{"formula": "gaseous Y(NHMe)3", "case": "name: tris(methylamido)yttrium", "xc": "binary-encounter-Bethe (BEB) theory on G0W0 levels//ωB97X-D3(BJ)", "remark": "not checked against measurements", "total electron-impact ionization cross section at 50 eV [Å²]": 22.4, "total electron-impact ionization cross section at 70 eV [Å²]": 23.4, "total electron-impact ionization cross section at 100 eV [Å²]": 22.7, "total electron-impact ionization cross section at 200 eV [Å²]": 17.8, "total electron-impact ionization cross section at 500 eV [Å²]": 10.4, "total electron-impact ionization cross section at 1000 eV [Å²]": 6.28}